DFT results

compound  case  theory  remark  IR intensity per cell from the dynamic dipole normal to the surface [km/mol]
SiO2(101) (α-cristobalite, 4.9 single silanols/nm²)  band of the twist of CH2 bonded to two C (the lower in wavenumber of 2 such; one mode per cell) at the reacting site after the step Ru(chd)(CO)3 → Ru(chd)(CO)2* + CO (chd = 1,3-cyclohexadiene), 1.6 nm² supercell  PBEsol  not checked against measurements; the product may have lower forms  5.9